DFT results

| Crystal | Space group | Functional | Result |
|---|---|---|---|
| ordered Zr0.75Hf0.25S2 | R-3m, no. 166 | DFT-PBEsol | mass per unit volume 5.339 g/cm³; avg. NN distance r_NN 2.533 angstrom; cell parameter a 4.693 angstrom; c lattice constant 34.66 angstrom; ⟨d⟩ from the S site to its 4 NNs 2.683 angstrom |
| ordered CdSe0.5Te0.5 | P3m1, no. 156 | DFT-PBE | mass per unit volume 5.416 g/cm³; avg. NN distance r_NN 2.734 angstrom; cell parameter a 4.536 angstrom; c lattice constant 7.424 angstrom; ⟨d⟩ from the Cd site to its 4 NNs 2.782 angstrom |
| S3SbW | P3m1, no. 156 | rev-vdW-DF2 | mass per unit volume 5.982 g/cm³; avg. NN distance r_NN 2.437 angstrom; cell parameter a 3.690 angstrom; c lattice constant 9.459 angstrom; ⟨d⟩ from the W site to its 4 NNs 2.322 angstrom |
| AsB3NP | P3m1, no. 156 | DFT (LDA) | mass per unit volume 4.130 g/cm³; avg. NN distance r_NN 1.790 angstrom; cell parameter a 3.066 angstrom; c lattice constant 7.521 angstrom; mean first-shell distance ⟨R⟩ for the B site 1.872 angstrom |